Calculated properties

r2SCAN+rVV10 predicts that TiSn3S4Se4 in Pm (uniaxial [010] strain of -3%) has a density of states within about 0.4 eV of the Fermi level of 0.152 states/eV per atom, an energy relative to the unstrained cell of 6.840 meV/atom and a uniaxial stress, positive in tension of -3.021 GPa. r2SCAN predicts that ZrGa12 in Fm-3m has a density of states within about 0.4 eV of the Fermi level of 0.410 states/eV per atom. r2SCAN+rVV10 gives Ni2AuCuIn8 in P422 a density of states within about 0.4 eV of the Fermi level of 0.398 states/eV per atom. rev-vdW-DF2 predicts that Sn4S4SeTe3 in P3m1 (+2% biaxial strain in the (0001) plane) has a density of states within about 0.4 eV of the Fermi level of 0.353 states/eV per atom, an energy relative to the unstrained cell of 6.186 meV/atom and a mean in-plane stress, positive in tension of 1.757 GPa. r2SCAN predicts that InB2As3 in P63mc has a density of states within about 0.4 eV of the Fermi level of 0.253 states/eV per atom. PBEsol gives Mn5B2 in C2/c (on the lattice of Mn5C2) a density of states within about 0.4 eV of the Fermi level of 1.052 states/eV per atom. r2SCAN predicts that ScAl4B3N8 in P3m1 has a density of states within about 0.4 eV of the Fermi level of 0.241 states/eV per atom. SCAN+rVV10 predicts that In3B3N4P2 in Amm2 (at 10 GPa) has a density of states within about 0.4 eV of the Fermi level of 0.183 states/eV per atom. HSE03 gives TiNbW2Al12 in Pmmm a density of states within about 0.4 eV of the Fermi level of 0.272 states/eV per atom. HSE06 gives Ag4In3Sn3 in P2/c a density of states within about 0.4 eV of the Fermi level of 0.343 states/eV per atom. SCAN gives Mg3CdIr4Rh4Al4 in P-43m (remark: doubtful) a density of states within about 0.4 eV of the Fermi level of 0.313 states/eV per atom. HSE12s gives HfTi2Zn2Al2 in C2/m a density of states within about 0.4 eV of the Fermi level of 0.563 states/eV per atom. OFR2 predicts that Cr5NiTe8 in P2/m has a density of states within about 0.4 eV of the Fermi level of 0.449 states/eV per atom, a spin polarisation near the Fermi level of 15.62 % and a largest spin moment on one atom of 3.563 μB. HSE06 predicts that Ti6NbAl5 in P2/m (at 16 GPa) has a density of states within about 0.4 eV of the Fermi level of 0.501 states/eV per atom. LDA gives BaSn6 in Cmcm a density of states within about 0.4 eV of the Fermi level of 0.337 states/eV per atom. HSE06 gives Cr2Pd3Pt3 in Fmmm (remark: not the ground state) a density of states within about 0.4 eV of the Fermi level of 0.634 states/eV per atom, a spin polarisation near the Fermi level of -21.99 % and a largest spin moment on one atom of 3.636 μB.